Simulation summary

When hexagonal TmMgGa (P-62m) is calculated with r²SCAN, the worst-axis resistivity scaling figure of merit ρ0 × λ is 111 ×10⁻¹⁶ Ω m².